When a sheet of PdSnS4 (P2/m) (1 layer) is calculated with HSE06+D3, the electron affinity is 5.22 eV.
We ran DFT-HSE06 on the (100) surface of PbCdZn2Se4 (I-4) (9.2 Å film) and found that its electron affinity is 3.23 eV.
When the (110) facet of sodium calcium phosphide NaCaP (F-43m, #216) (9.5 Å film) is calculated with TASK, the electron affinity is 0.75 eV.
We ran DFT-HSE06 on an atomically thin sheet of Hf3Zr2S4Se6 and found that its electron affinity is 4.93 eV.
When the (110) facet of gallium orthovanadate (GaVO4) (Cmcm, #63) (13.8 Å film) is calculated with HSE03, the electron affinity is 3.41 eV.
We ran DFT-r2SCAN on the (10-10) facet of thallous nitrite (TlNO2) (P3_121, #152) (11.1 Å film) and found that its electron affinity is 3.59 eV.
When the (110) facet of strontium mercury germanide Sr2HgGe (Fm-3m, #225) (10.9 Å film) is calculated with DFT-r2SCAN, the electron affinity is 2.71 eV.
We ran DFT-r2SCAN on the (10-10) facet of Zn3Se2Te (P6_3mc, #186) (10.6 Å film) and found that its electron affinity is 3.68 eV.
When the (110) facet of cadmium mercury telluride Cd2HgTe3 (Cmc2_1, #36) (13.8 Å film) is calculated with r²SCAN+rVV10, the electron affinity is 4.05 eV.
When the (100) surface of AgInGeO4 (I-4) (10.8 Å film) is calculated with DFT (LDA), the electron affinity is 6.38 eV.
When the (110) facet of strontium tin oxide (SrSnO3) (Cmcm, #63) (9.2 Å film) is calculated with AM05, the electron affinity is 2.78 eV.
We ran DFT-PBEsol on an atomically thin sheet of diantimony tritelluride (Sb2Te3) and found that its electron affinity is 4.27 eV.
When the (11-20) facet of InAlBP3 (P3m1, #156) (3.7 Å film) is calculated with rMS-RPBEl, the electron affinity is 3.81 eV.
We ran BEEF-vdW on the (110) facet of ordered Bi2S1.5Se1.5 (Pmc2_1, #26) (7.8 Å film) and found that its electron affinity is 4.41 eV.
When a (11-20)-cut slab of Ga4AlN2P3 (about 7 Å thick (on the ordered crystal's own axes), with Sb for the outermost P) is calculated with DFT-r2SCAN, the electron affinity is 3.83 eV.
We ran DFT-PBEsol on the (11-20) facet of SnGe4SSe4 (R3m, #160) (7.9 Å film) and found that its electron affinity is 4.07 eV.
When an atomically thin sheet of ZrSn2S4Se2 (C2/m, #12) (1 layer) is calculated with HISS, the electron affinity is 5.44 eV.
We ran r²SCAN+D4 on a sheet of Th2S2SeH2 and found that its electron affinity is 4.38 eV.
We ran DFT-PBEsol on the (100) facet of In2Al3P2As3 (Imm2, #44) (8.1 Å film) and found that its electron affinity is 4.20 eV.
We ran DFT-HSE06 on the (010) facet of Ba2GeBi2 (C2/m, #12) (9.2 Å film) and found that its electron affinity is 3.11 eV.
When a sheet of ScSb3Se4Te2 is calculated with DFT-r2SCAN (remark: doubtful), the electron affinity is 4.76 eV.
When the (11-20) facet of caesium hexafluoroplatinate(IV) (Cs2PtF6) (P-3m1, #164) (9.3 Å film) is calculated with DFT-HSE06, the electron affinity is 3.16 eV.
When an atomically thin sheet of Bi4Sb2Se4Te5 (Cm, #8) (1 layer) is calculated with rVV10 (remark: doubtful), the electron affinity is 4.83 eV.
When the (010) facet of rubidium sodium manganese oxide Rb2NaMnO4 (P2_1/m, #11) (5.9 Å film) is calculated with r²SCAN+rVV10, the electron affinity is 1.43 eV.
When the (010) surface of B3NPAs (Cm) (8.9 Å film) is calculated with DFT-HSE06, the electron affinity is 3.97 eV.
When the (010) surface of SrCa4O5 (C2/m) (6.8 Å film) is calculated with r²SCAN+D3(BJ)-ATM, the electron affinity is 1.06 eV.
When a neutral Cd vacancy in a sheet of VCdI4 (36-atom cell) is calculated with HSEsol, the electron affinity is 5.38 eV.
When the (100) facet of magnesium tin nitride (MgSnN2) (Pna2_1, #33) (11.8 Å film) is calculated with DFT (LDA), the electron affinity is 4.42 eV.
We ran DFT-HSE06 on the (001) facet of ordered Si0.5Ge0.5 (Pnnm, #58) (7.9 Å film, hydrogen-capped) and found that its electron affinity is 3.07 eV.
We ran DFT (LDA) on a sheet of ZrF4 (Ccce) (2 layers) and found that its electron affinity is 4.58 eV.
We ran r²SCAN+rVV10 on the (010) facet of Pb6S2SeTe3 (C2/m, #12) (13.2 Å film) and found that its electron affinity is 3.63 eV.
We ran optPBE-vdW on a sheet of TeSe2 (R-3m) (2 layers) (remark: doubtful: the reference from which the result counts may be unsound) and found that its electron affinity is 5.46 eV.